r²SCAN gives the (1 7 0) facet of VTiB$_3$ in Cmcm, No. 63 a surface energy per unit area of 3.47 J/m².